Ta2MoO8 in Cmm2, on the lattice of V2MoO8; r²SCAN; lowest zone-centre optic mode frequency (negative when imaginary): -234.2 1/cm; mean electronic dielectric constant ε_∞: 4.596; long-wavelength refractive index n_∞ averaged over polarisation directions: 2.144
Cs4Mg2Zn2As3P in Fmm2; HSE12s; calculated min. direct gap: 1.308 eV